According to RPBE on rescaled r²SCAN geometries, (100) cleavage through a layer of substitutional Ni on Ti sites in TiN (titanium nitride) [Fm$\bar{3}$m, No. 225] (2.79 Ni/nm² (1 per 4 in-plane primitive cells), charge-neutral cell, cleaved between planes 2.12 Å apart, Ti and N in the outermost layer of both faces) (remark: not checked against measurements) has a change in rigid work of separation per Ni atom relative to the pure crystal of -0.15 eV, a maximum traction under rigid separation (estimated at the r2SCAN peak-traction opening) of 25.4 GPa and a relative change in peak traction compared with the pure crystal, estimated at the r2SCAN peak opening of -5.5 %.